[r2SCAN] baddeleyite-type HfO2, interstitial F atom (F_i), charge state -1: distance from F to Hf (the nearest Hf) = 2.13 Å, stretching force constant between F and Hf (the nearest Hf) = 4.8 eV/Å², distance from F to O (the nearest O) = 2.24 Å, stretching force constant between F and O (the nearest O) = 7.9 eV/Å², distance from F to Hf (the 2nd nearest Hf) = 2.27 Å, stretching force constant between F and Hf (the 2nd nearest Hf) = 0.8 eV/Å²